Simulation summary

## Al3B5As8 (space group Pmm2)
r²SCAN results
remark: doubtful: it includes the strain energy of another functional's geometry
formation enthalpy: 0.3 eV per atom

## Ga2CdSe4 (space group P1)
GGA-PBEsol results
formation enthalpy: -0.6 eV per atom

## CrMo2NbN4 (space group P2/m)
AM05 results
remark: doubtful: it includes the strain energy of another functional's geometry
formation enthalpy: -0.8 eV per atom

## Ru2Y2GeSi (space group Pmn2_1)
GGA-PBE results
formation enthalpy: -0.8 eV per atom

## Ni2CoMn3P3 (space group Amm2)
GGA-PBE results
formation enthalpy: -0.6 eV per atom

## Cd2AsCl (space group R-3m)
AM05 results
formation enthalpy: -0.3 eV per atom

## In2CdSiO6 (space group I4/m)
DFT-LDA results
formation enthalpy: -1.8 eV per atom

## ThPtSn (space group F-43m)
r²SCAN results
formation enthalpy: -1.2 eV per atom